| formula | space group | system | method | result |
|---|---|---|---|---|
| Sr-In-Sn compound SrInSn₄ | Immm | (001) slab | r2SCAN | workfunction 3.21 eV |
| Ti-Nb-Al compound TiNb₆Al | R-3m | - | anisotropic Eliashberg theory in r2SCAN | anisotropic Eliashberg Tc (r2SCAN) 11.4 K |
| Li₁₅Mg₉Pd₁₁AgSn₁₂ | P3m1 | - | r2SCAN+rVV10 | E-modulus 103 GPa |
| Sc4Te4Se | C2/m | (31-2) surface | r2SCAN+rVV10 | workfunction 3.82 eV |